Q: What does DFT-r2SCAN give for an O atom (bonded to 1 Ga and 3 Zn; 3.24 Å from the defect) at an O vacancy (charge +2; the missing O was bonded to 2 Ga and 1 Zn; nearest metals Ga at 1.9 Å, Zn at 1.9 Å, Ga at 2.0 Å, Zn at 3.2 Å and Zn at 3.3 Å) in amorphous InGaZnO4 cooled from the melt at 3 K/ps (remark: such values missed their lab check; a learned potential made the glass)?
A: The ¹⁷O quadrupolar coupling constant C_Q is -3.59 MHz and the quadrupolar asymmetry parameter ηQ is 0.63.